| formula | symmetry | system | functional | result |
|---|---|---|---|---|
| Tl5AuCl4 | I4/m | - | r²SCAN+rVV10 | band centre from the valence band top (filled shells, Cl 3p) -3.42 eV |
| trigonal SrScInCl₆ | P3̄1c, trigonal | - | r²SCAN+rVV10 | nearest neighbours (Sc–Cl) 2.50 Å; nearest neighbours (Sr–Cl) 2.88 Å; nearest neighbours (In–Cl) 3.13 Å |
| monoclinic Cu₅Si₂Se₇ | C2, monoclinic | - | r²SCAN | nearest neighbours (Si–Se) 2.29 Å; nearest neighbours (Cu–Se) 2.38 Å |
| BaAu3In | Cmcm | - | r²SCAN | wavelength (dip in reflectance) 670 nm; reflectance (dip in reflectance) 65 % |
| anti-Ruddlesden–Popper Ba₄As₂O | - | - | r²SCAN+rVV10 | elastic constant (C11) 91.1 GPa; elastic constant (C12) 20.7 GPa; elastic constant (C13) 24.0 GPa; elastic constant (C33) 79.3 GPa; elastic constant (C44) 19.7 GPa; elastic constant (C66) 22.4 GPa |
| orthorhombic CoOCl₂ | Immm, orthorhombic | - | r²SCAN+U+rVV10 | nearest neighbours (Co–O) 1.76 Å; nearest neighbours (Co–Cl) 2.39 Å |
| hexagonal Zr₃Ti₃Ga₂Si | P6̄2m, hexagonal | - | r²SCAN | log moment slope with log volume 8.22; hydrostatic bulk modulus 126 GPa |
| tetragonal Ca₂Ni₃AlAs₄ | P4̄m2, tetragonal | - | r²SCAN | volume 16.9 Å³/atom |
| trigonal CaZrRuO₆ | P3̄1c, trigonal | - | r²SCAN | field gradient Vzz (O) 4.64 ×10²¹ V/m²; field gradient's asymmetry (O) 0.53; quadrupole coupling size (O) 2.87 MHz; highest NQR line (O) 0.821 MHz |
| orthorhombic Mg₄Co | Ibam, orthorhombic | - | r²SCAN | resistivity times mean free path along worst axis 19.9 ×10⁻¹⁶ Ω m²; spin polarisation of current 64 % |
| triclinic CaP₃ | P1̄, triclinic | - | r²SCAN | field gradient Vzz (Ca) 1.80 ×10²¹ V/m²; field gradient's asymmetry (Ca) 0.82; quadrupole coupling size (Ca) 1.78 MHz; highest NQR line (Ca) 0.353 MHz |
| La2NiIr | P21/m | - | r²SCAN | bulk modulus 72 GPa |
| tetragonal TaNb₂VN | P4/mmm, tetragonal | - | r²SCAN | nearest neighbours (V–N) 1.86 Å; nearest neighbours (Nb–N) 2.22 Å; nearest neighbours (Ta–Nb) 2.90 Å |
| ScHfPdAu | F-43m | 197Au Mössbauer spectrum | r²SCAN | quadrupole splitting (Au) 0.00 mm/s |
| tetragonal Ag₂NiVSe₄ | P4̄2m, tetragonal | - | r²SCAN+rVV10 | energy above hull 85 meV/atom; cohesive energy 3.77 eV/atom; density 5.28 g/cm³ |
| orthorhombic TiCrB₂ | Amm2, orthorhombic | - | r²SCAN | states at the Fermi level 0.17 per eV per atom |
| TlCd3Cl7 | C2/m | - | HSE | calculated least direct gap 4.21 eV; calculated band gap with spin-orbit coupling 3.81 eV; calculated least direct gap with spin-orbit coupling 4.14 eV |
| orthorhombic Zr₄Co₃Ir | Pmmm, orthorhombic | - | r²SCAN | elastic constant (C11) 225 GPa; elastic constant (C12) 119 GPa; elastic constant (C13) 114 GPa; elastic constant (C22) 237 GPa; elastic constant (C23) 101 GPa; elastic constant (C33) 232 GPa |
| Nd2CdGe2 | P4/mbm | - | r²SCAN | permittivity at 633 nm (ε1) 13; permittivity at 633 nm (ε2) 22 |
| hexagonal La₂MgAl₃ | P6₃/mmc, hexagonal | - | r²SCAN | absorption of a small sphere in water (400 to 700 nm) 12 μm²/μm³; absorption of a small sphere in water (700 to 1350 nm) 4.0 μm²/μm³ |
| orthorhombic Sr₂RhIrN₂ | Pmmm, orthorhombic | - | r²SCAN | states at Fermi level with spin-orbit coupling 0.32 per eV per atom |
| hexagonal ZrNiAuAl | P6̄m2, hexagonal | - | r²SCAN | electrons per atom (filled shells, Zr 4d) 3.1; band centre from the Fermi level (filled shells, Zr 4d) -2.69 eV; electrons per atom (filled shells, Ni 3d) 8.9; band centre from the Fermi level (filled shells, Ni 3d) -2.07 eV; electrons per atom (filled shells, Au 5d) 9.5; band centre from the Fermi level (filled shells, Au 5d) -6.03 eV |
| tetragonal RbSrH₂F | P4/mmm, tetragonal | - | r²SCAN | electrons per atom (filled shells, Rb 4p) 6.0; band centre from the valence band top (filled shells, Rb 4p) -10.60 eV; electrons per atom (filled shells, H 1s) 1.6; band centre from the valence band top (filled shells, H 1s) -0.65 eV; electrons per atom (filled shells, F 2p) 5.8; band centre from the valence band top (filled shells, F 2p) -3.61 eV |
| La2ScAu3Ga4 | P-4m2 | - | r²SCAN | unscreened plasma energy of free electrons 3.69 eV; least unscreened plasma energy over polarisations 2.46 eV; lowest plasmon 12.96 eV; plasmonic quality −ε1/ε2 at 633 nm 0.11; sunlight absorbed by an opaque piece 41 %; daylight through a 10 nm film 27 % |
| tetragonal TiNi₃Al₂ | P4/mmm, tetragonal | - | r²SCAN | Curie Weiss temperature 270 K |
| tetragonal TlBa₂CuO₅ | P4/mmm, tetragonal | - | r²SCAN | states at the Fermi level per eV per atom of its element (Tl 6s) 0.005; states at the Fermi level per eV per atom of its element (Tl 6p) 0.021; states at the Fermi level per eV per atom of its element (Ba 5d) 0.018; states at the Fermi level per eV per atom of its element (Cu 3d) 0.36; states at the Fermi level per eV per atom of its element (O 2p) 0.56 |
| orthorhombic CoTaS₄ | Pmn2₁, orthorhombic | - | HSE | calculated band gap 0.41 eV |
| rhombohedral Sc₆CrO₁₂ | R3̄, rhombohedral | - | r²SCAN | hole mass (in the ab plane) 4.3 m_e; hole mass (along c) 2.3 m_e |
| triclinic C₂₀H₃₆N₄O₄P₂S₄ | P1̄, triclinic | - | r²SCAN+rVV10 | field gradient Vzz (P) -4.72 ×10²¹ V/m²; field gradient's asymmetry (P) 0.13 |
| tetragonal Hf₂CuAl | P4/mmm, tetragonal | - | r²SCAN | unscreened plasma energy of free electrons 4.17 eV; least unscreened plasma energy over polarisations 3.43 eV; lowest plasmon 16.44 eV; plasmonic quality −ε1/ε2 at 633 nm 0.23; sunlight absorbed by an opaque piece 40 %; daylight through a 10 nm film 26 % |
| orthorhombic Er₂SiO₄Se | Pbcm, orthorhombic | - | r²SCAN | electrons per atom (filled shells, Se 4p) 4.8; band centre from the valence band top (filled shells, Se 4p) -1.90 eV |
| monoclinic C₄H₁₈B₂P₂ | P2₁/c, monoclinic | - | HSE | calculated least direct gap 6.93 eV; calculated band gap with spin-orbit coupling 6.82 eV |